Q: What does r2SCAN give for fcc Cu(111) with one adsorbed O atom per cell (89 Å² surface cell) (remark: not checked against measurements)?
A: The k∥-conserving fraction of electron reflection is 0.57 and the interband reflection probability of electrons is 0.00.

Q: What does r2SCAN give for Cl/Rh(110) (fcc) with one Cl adatom per cell (in-plane cell area 123 Å²) (remark: not checked against measurements)?
A: The k∥-conserving fraction of electron reflection is 0.85 and the interband reflection probability of electrons is 0.29.

Task: estimate the r2SCAN result for fcc Ir(111) with 12.7 O atoms per nm², deposited at random and annealed (mean of 2 samples, 102 Å² surface cell) (remark: not checked against measurements; some of the deposited atoms didn't stay).
Answer: k∥-conserving fraction of electron reflection 0.16 and interband reflection probability of electrons 0.49

Task: estimate the r2SCAN result for Al-terminated θ-CuAl2(110) with 4.3 O atoms per nm², deposited at random and annealed (mean of 2 samples, cut with its top layer 1.35 Å above the next (Al) layer, termination variant 1, 163 Å² surface cell) (remark: not checked against measurements).
Answer: k∥-conserving fraction of electron reflection 0.40 and interband reflection probability of electrons 0.40